Q: What does PBEsol give for Zr3WN4 (space group Pmm2)?
A: The elastic Debye temperature is 611.0 K.

Task: estimate the PBEsol result for Hf2TaNbC4 (space group Cmmm).
Answer: elastic Debye temperature 610.8 K

Task: estimate the HISS result for MgAg2SiSe4 (space group I-4).
Answer: elastic Debye temperature 212.7 K

Task: estimate the PBEsol result for CsNaCdSe2 (space group I-4m2).
Answer: elastic Debye temperature 169.2 K

Q: What does PBEsol give for IrCu2Al4 (space group Cmmm)?
A: The elastic Debye temperature is 485.4 K.

Task: estimate the HSE06 result for CsNaCdS2 (space group I-4m2).
Answer: elastic Debye temperature 180.4 K

Task: estimate the PBEsol result for Zr2AuZn (space group P4mm).
Answer: elastic Debye temperature 263.4 K

Q: What does MACE-MPA-0 (machine-learned potential) give for V2AlZn5 (space group C222)?
A: The elastic Debye temperature is 319.3 K.

Q: What does PBEsol give for CsZnP (space group P63/mmc)?
A: The elastic Debye temperature is 260.8 K.

Q: What does LDA give for AlB3P3As (space group Pm)?
A: The elastic Debye temperature is 742.0 K.

Task: estimate the PBEsol result for CsGeF3 (space group P21/m).
Answer: elastic Debye temperature 151.7 K

Q: What does PBEsol give for IrCd2 (space group Fm-3m)?
A: The elastic Debye temperature is 182.2 K.

Q: What does PET-OMat-S (machine-learned potential) give for Ga2Al3N5 (space group Imm2)?
A: The elastic Debye temperature is 767.7 K.

Q: What does PBEsol give for CuInSb (space group P3m1)?
A: The elastic Debye temperature is 167.1 K.

Q: What does PBEsol give for LiAlSnPbO6 (space group R3)?
A: The elastic Debye temperature is 483.8 K.

Task: estimate the HSE06 result for TaNi (space group P4/nmm).
Answer: elastic Debye temperature 362.2 K

Task: estimate the HSEsol+SOC result for Fr2ZnF4 (space group I4/mmm).
Answer: elastic Debye temperature 175.2 K

Task: estimate the PBEsol result for Na2TiTeO6 (space group R-3).
Answer: elastic Debye temperature 605.9 K

Q: What does r2SCAN give for Ni5Al3 (space group Cmmm)?
A: The elastic Debye temperature is 526.5 K.

Task: estimate the PBEsol result for RhB2 (space group Pmmn).
Answer: elastic Debye temperature 514.0 K

Task: estimate the PBEsol result for Ti2GaO (space group R3m).
Answer: elastic Debye temperature 512.4 K

Task: estimate the PBEsol result for PbBiF5 (space group C2/c).
Answer: elastic Debye temperature 195.9 K

Q: What does PBEsol give for Al2CO (space group P-4m2)?
A: The elastic Debye temperature is 812.5 K.

Task: estimate the HSE06 result for NiCuBi2 (space group P-3m1).
Answer: elastic Debye temperature 210.6 K